DFT results

Crystal & Space group & Case & Functional & Remark & Result \\
\hline
Mo2SSe2Te & R3m & -2.4% biaxial strain in the (0001) plane & r²SCAN+D3(BJ) & - & strain-induced change in total energy 17.25 meV/atom; average in-plane normal stress (+ tensile, − compressive) -5.737 GPa \\
Li$_{2}$MgSnSe$_{4}$ & P2/m, #10 & - & PET-OMAD-S+D3(BJ) (machine-learned potential) & - & ΔH$_{f}$ -0.96 eV per atom \\
Cd$_{2}$HgZnSe$_{4}$ & Amm2, #38 & - & r2SCAN meta-GGA & - & directionally averaged hole effective mass (harmonic mean) 0.177 m_e \\
Cs$_{2}$AgRhF$_{6}$ & Fm$\bar{3}$m, #225 & same cell size and shape as Cs$_{2}$KRhF$_{6}$ & r²SCAN-L & - & calculated energy gap 1.54 eV \\
LaHfTaO6 & P42nm & - & MACE-MPA-0+D3(BJ) (machine-learned potential) & - & average volume per atom 13.8 Å3/atom \\
Cs$_{2}$MgI$_{2}$Br$_{2}$ & I4/mmm, #139 & - & r2SCAN meta-GGA & - & ΔH$_{f}$ -1.88 eV per atom \\
Ti$_{2}$WAl$_{3}$ & Cmmm, #65 & - & PET-OMAD-S (machine-learned potential) & without LO-TO splitting & top zone-centre optical mode 335 cm⁻¹ \\
ZrSSe & P3m1, #156 & - & HSE06+D3(BJ) & - & calculated minimum direct energy gap 2.067 eV \\
CaPtWO$_{6}$ & P312, #149 & - & DFT-LDA & - & ΔH$_{f}$ -2.16 eV per atom \\
ScMoV$_{4}$ & F$\bar{4}$3m, #216 & - & r2SCAN meta-GGA & - & D(E) averaged from about 0.2 eV below to about 0.2 eV above E$_{F}$ 1.908 states/eV per atom \\
CaZrO3 & R-3 & - & DFT-LDA & - & average electron effective mass 1.88 m_e \\
Ba$_{2}$Y$_{2}$O$_{5}$ & C2/m, #12 & uniaxial strain ∥ [100]: -4.5% & ωB97X & - & calculated energy gap 9.07 eV \\